Calculated properties

Cu1 K1 Se3 U1 (#63)
functional: PBEsol+SOC
magnetic moment: 0.28 μB per atom

Cr1 Mn1 Pt6 (#123)
functional: DFT-PBEsol
magnetic moment: 0.84 μB per atom